Simulation summary

9R perovskite barium metasilicate | r2SCAN | r2SCAN phonon thermal conductivity in the a direction at 300 K from Boltzmann transport theory 3.33 W/(m·K) | lattice thermal conductivity along the b axis at 300 K (BTE, r2SCAN) 3.33 W/(m·K) | c-axis phonon thermal conductivity κph at T = 300 K (Boltzmann transport equation, r²SCAN meta-GGA) 5.80 W/(m·K) | MFP below which phonons contribute 50% of κ_lat at 300 K (r²SCAN, BTE) 24.5 nm | isotropic average of the lattice thermal conductivity tensor at 300 K without isotopic disorder (phonon Boltzmann equation, r2SCAN meta-GGA) 4.17 W/(m·K) | four-phonon contribution to the total scattering rate of heat-carrying phonons at 300 K (BTE, r2SCAN) 6.7 %
Co3Ca2SrN3 [Pmmm] | r2SCAN (remark: without scattering by spins) | r2SCAN phonon thermal conductivity in the a direction at 300 K from Boltzmann transport theory 37.10 W/(m·K) | lattice thermal conductivity along the b axis at 300 K (BTE, r2SCAN) 18.56 W/(m·K) | c-axis phonon thermal conductivity κph at T = 300 K (Boltzmann transport equation, r²SCAN meta-GGA) 5.83 W/(m·K) | isotropic average of the lattice thermal conductivity tensor at 300 K without isotopic disorder (phonon Boltzmann equation, r2SCAN meta-GGA) 20.72 W/(m·K) | maximum directional lattice thermal conductivity at 300 K from the Boltzmann transport equation with r2SCAN 37.10 W/(m·K)
ordered MgHg0.25Cd0.75ZnAs2 [C2/c] | r2SCAN | r2SCAN phonon thermal conductivity in the a direction at 300 K from Boltzmann transport theory 0.54 W/(m·K) | lattice thermal conductivity along the b axis at 300 K (BTE, r2SCAN) 0.55 W/(m·K) | c-axis phonon thermal conductivity κph at T = 300 K (Boltzmann transport equation, r²SCAN meta-GGA) 0.46 W/(m·K) | MFP below which phonons contribute 50% of κ_lat at 300 K (r²SCAN, BTE) 30.3 nm | isotropic average of the lattice thermal conductivity tensor at 300 K without isotopic disorder (phonon Boltzmann equation, r2SCAN meta-GGA) 0.52 W/(m·K) | four-phonon contribution to the total scattering rate of heat-carrying phonons at 300 K (BTE, r2SCAN) 16.8 %
Ta2LaO5N [P2_1] | r2SCAN | r2SCAN phonon thermal conductivity in the a direction at 300 K from Boltzmann transport theory 5.11 W/(m·K) | lattice thermal conductivity along the b axis at 300 K (BTE, r2SCAN) 4.24 W/(m·K) | c-axis phonon thermal conductivity κph at T = 300 K (Boltzmann transport equation, r²SCAN meta-GGA) 7.57 W/(m·K) | MFP below which phonons contribute 50% of κ_lat at 300 K (r²SCAN, BTE) 37.5 nm | isotropic average of the lattice thermal conductivity tensor at 300 K without isotopic disorder (phonon Boltzmann equation, r2SCAN meta-GGA) 5.64 W/(m·K) | four-phonon contribution to the total scattering rate of heat-carrying phonons at 300 K (BTE, r2SCAN) 3.9 %
BeB2O4 [Cc] | r2SCAN | r2SCAN phonon thermal conductivity in the a direction at 300 K from Boltzmann transport theory 77.66 W/(m·K) | lattice thermal conductivity along the b axis at 300 K (BTE, r2SCAN) 80.37 W/(m·K) | c-axis phonon thermal conductivity κph at T = 300 K (Boltzmann transport equation, r²SCAN meta-GGA) 97.41 W/(m·K) | MFP below which phonons contribute 50% of κ_lat at 300 K (r²SCAN, BTE) 270.1 nm | isotropic average of the lattice thermal conductivity tensor at 300 K without isotopic disorder (phonon Boltzmann equation, r2SCAN meta-GGA) 86.56 W/(m·K) | four-phonon contribution to the total scattering rate of heat-carrying phonons at 300 K (BTE, r2SCAN) 1.3 %
ordered Mg0.25Hg0.5Cd0.25Te [I-42m] | r2SCAN+rVV10 | r2SCAN phonon thermal conductivity in the a direction at 300 K from Boltzmann transport theory 0.74 W/(m·K) | lattice thermal conductivity along the b axis at 300 K (BTE, r2SCAN) 0.74 W/(m·K) | c-axis phonon thermal conductivity κph at T = 300 K (Boltzmann transport equation, r²SCAN meta-GGA) 0.52 W/(m·K) | MFP below which phonons contribute 50% of κ_lat at 300 K (r²SCAN, BTE) 9.4 nm | isotropic average of the lattice thermal conductivity tensor at 300 K without isotopic disorder (phonon Boltzmann equation, r2SCAN meta-GGA) 0.67 W/(m·K) | four-phonon contribution to the total scattering rate of heat-carrying phonons at 300 K (BTE, r2SCAN) 38.3 %
ordered BeSnAs0.5P1.5 [C2] | r2SCAN | r2SCAN phonon thermal conductivity in the a direction at 300 K from Boltzmann transport theory 26.69 W/(m·K) | lattice thermal conductivity along the b axis at 300 K (BTE, r2SCAN) 27.01 W/(m·K) | c-axis phonon thermal conductivity κph at T = 300 K (Boltzmann transport equation, r²SCAN meta-GGA) 28.47 W/(m·K) | MFP below which phonons contribute 50% of κ_lat at 300 K (r²SCAN, BTE) 402.1 nm | isotropic average of the lattice thermal conductivity tensor at 300 K without isotopic disorder (phonon Boltzmann equation, r2SCAN meta-GGA) 30.46 W/(m·K) | four-phonon contribution to the total scattering rate of heat-carrying phonons at 300 K (BTE, r2SCAN) 5.8 %
ZnCu2SiSeS3 [Cm] | r2SCAN | r2SCAN phonon thermal conductivity in the a direction at 300 K from Boltzmann transport theory 7.30 W/(m·K) | lattice thermal conductivity along the b axis at 300 K (BTE, r2SCAN) 6.44 W/(m·K) | c-axis phonon thermal conductivity κph at T = 300 K (Boltzmann transport equation, r²SCAN meta-GGA) 6.55 W/(m·K) | MFP below which phonons contribute 50% of κ_lat at 300 K (r²SCAN, BTE) 156.6 nm | isotropic average of the lattice thermal conductivity tensor at 300 K without isotopic disorder (phonon Boltzmann equation, r2SCAN meta-GGA) 6.82 W/(m·K) | four-phonon contribution to the total scattering rate of heat-carrying phonons at 300 K (BTE, r2SCAN) 13.5 %
SnGaAgSiP4 [Pc] | r2SCAN | r2SCAN phonon thermal conductivity in the a direction at 300 K from Boltzmann transport theory 13.70 W/(m·K) | lattice thermal conductivity along the b axis at 300 K (BTE, r2SCAN) 11.81 W/(m·K) | c-axis phonon thermal conductivity κph at T = 300 K (Boltzmann transport equation, r²SCAN meta-GGA) 10.19 W/(m·K) | MFP below which phonons contribute 50% of κ_lat at 300 K (r²SCAN, BTE) 421.5 nm | isotropic average of the lattice thermal conductivity tensor at 300 K without isotopic disorder (phonon Boltzmann equation, r2SCAN meta-GGA) 12.06 W/(m·K) | four-phonon contribution to the total scattering rate of heat-carrying phonons at 300 K (BTE, r2SCAN) 8.7 %
chalcopyrite zinc tin diarsenide | r2SCAN+rVV10 | r2SCAN phonon thermal conductivity in the a direction at 300 K from Boltzmann transport theory 17.69 W/(m·K) | lattice thermal conductivity along the b axis at 300 K (BTE, r2SCAN) 17.69 W/(m·K) | c-axis phonon thermal conductivity κph at T = 300 K (Boltzmann transport equation, r²SCAN meta-GGA) 18.68 W/(m·K) | MFP below which phonons contribute 50% of κ_lat at 300 K (r²SCAN, BTE) 249.9 nm | isotropic average of the lattice thermal conductivity tensor at 300 K without isotopic disorder (phonon Boltzmann equation, r2SCAN meta-GGA) 18.51 W/(m·K) | four-phonon contribution to the total scattering rate of heat-carrying phonons at 300 K (BTE, r2SCAN) 11.9 % [experiment: thermal conductivity = 15 W/(m K) (chalcopyrite, 300 K), thermal conductivity = 7.4 W/(m K) (298 K)]
PdBa4As2 [R-3m] | r2SCAN+rVV10 (remark: without scattering by electrons; metallic, and in good metals electrons carry most of the heat; the lattice part leaves out scattering by electrons, so may be too high) | r2SCAN phonon thermal conductivity in the a direction at 300 K from Boltzmann transport theory 1.09 W/(m·K) | lattice thermal conductivity along the b axis at 300 K (BTE, r2SCAN) 1.09 W/(m·K) | c-axis phonon thermal conductivity κph at T = 300 K (Boltzmann transport equation, r²SCAN meta-GGA) 1.01 W/(m·K) | isotropic average of the lattice thermal conductivity tensor at 300 K without isotopic disorder (phonon Boltzmann equation, r2SCAN meta-GGA) 1.07 W/(m·K) | maximum directional lattice thermal conductivity at 300 K from the Boltzmann transport equation with r2SCAN 1.09 W/(m·K)
ordered BeGeAs1.5P0.5 [C2] | r2SCAN | r2SCAN phonon thermal conductivity in the a direction at 300 K from Boltzmann transport theory 40.49 W/(m·K) | lattice thermal conductivity along the b axis at 300 K (BTE, r2SCAN) 41.74 W/(m·K) | c-axis phonon thermal conductivity κph at T = 300 K (Boltzmann transport equation, r²SCAN meta-GGA) 41.20 W/(m·K) | MFP below which phonons contribute 50% of κ_lat at 300 K (r²SCAN, BTE) 298.6 nm | isotropic average of the lattice thermal conductivity tensor at 300 K without isotopic disorder (phonon Boltzmann equation, r2SCAN meta-GGA) 44.93 W/(m·K) | four-phonon contribution to the total scattering rate of heat-carrying phonons at 300 K (BTE, r2SCAN) 5.3 %
stannite CuZn2GaSe4 [I-42m] | r2SCAN | r2SCAN phonon thermal conductivity in the a direction at 300 K from Boltzmann transport theory 9.21 W/(m·K) | lattice thermal conductivity along the b axis at 300 K (BTE, r2SCAN) 9.21 W/(m·K) | c-axis phonon thermal conductivity κph at T = 300 K (Boltzmann transport equation, r²SCAN meta-GGA) 10.00 W/(m·K) | MFP below which phonons contribute 50% of κ_lat at 300 K (r²SCAN, BTE) 147.3 nm | isotropic average of the lattice thermal conductivity tensor at 300 K without isotopic disorder (phonon Boltzmann equation, r2SCAN meta-GGA) 9.64 W/(m·K) | four-phonon contribution to the total scattering rate of heat-carrying phonons at 300 K (BTE, r2SCAN) 13.4 %
Y3NTe3 [P2_1/c] | r2SCAN+rVV10 | r2SCAN phonon thermal conductivity in the a direction at 300 K from Boltzmann transport theory 1.46 W/(m·K) | lattice thermal conductivity along the b axis at 300 K (BTE, r2SCAN) 1.36 W/(m·K) | c-axis phonon thermal conductivity κph at T = 300 K (Boltzmann transport equation, r²SCAN meta-GGA) 1.66 W/(m·K) | MFP below which phonons contribute 50% of κ_lat at 300 K (r²SCAN, BTE) 29.2 nm | isotropic average of the lattice thermal conductivity tensor at 300 K without isotopic disorder (phonon Boltzmann equation, r2SCAN meta-GGA) 1.47 W/(m·K) | four-phonon contribution to the total scattering rate of heat-carrying phonons at 300 K (BTE, r2SCAN) 4.3 %
ordered BeSiAs0.5P1.5 [C2] | r2SCAN | r2SCAN phonon thermal conductivity in the a direction at 300 K from Boltzmann transport theory 83.99 W/(m·K) | lattice thermal conductivity along the b axis at 300 K (BTE, r2SCAN) 80.44 W/(m·K) | c-axis phonon thermal conductivity κph at T = 300 K (Boltzmann transport equation, r²SCAN meta-GGA) 85.04 W/(m·K) | MFP below which phonons contribute 50% of κ_lat at 300 K (r²SCAN, BTE) 561.2 nm | isotropic average of the lattice thermal conductivity tensor at 300 K without isotopic disorder (phonon Boltzmann equation, r2SCAN meta-GGA) 83.28 W/(m·K) | four-phonon contribution to the total scattering rate of heat-carrying phonons at 300 K (BTE, r2SCAN) 4.9 %
ordered AgInTe1.5S0.5 [C2] | r2SCAN+rVV10 | r2SCAN phonon thermal conductivity in the a direction at 300 K from Boltzmann transport theory 0.90 W/(m·K) | lattice thermal conductivity along the b axis at 300 K (BTE, r2SCAN) 0.90 W/(m·K) | c-axis phonon thermal conductivity κph at T = 300 K (Boltzmann transport equation, r²SCAN meta-GGA) 0.83 W/(m·K) | MFP below which phonons contribute 50% of κ_lat at 300 K (r²SCAN, BTE) 34.9 nm | isotropic average of the lattice thermal conductivity tensor at 300 K without isotopic disorder (phonon Boltzmann equation, r2SCAN meta-GGA) 0.85 W/(m·K) | four-phonon contribution to the total scattering rate of heat-carrying phonons at 300 K (BTE, r2SCAN) 28.4 %